Simulation summary

InP/InAlAs (43.75% In) on a (110) In0.4375Al0.5625As substrate; HSE06 with spin–orbit coupling; conduction band discontinuity ΔEc (positive if higher in In0.4375Al0.5625As) 0.299 eV; valence band discontinuity ΔEv (positive if higher in InP) -0.122 eV; calculated Eg(InP) 1.408 eV; calculated Eg(In0.4375Al0.5625As) 1.584 eV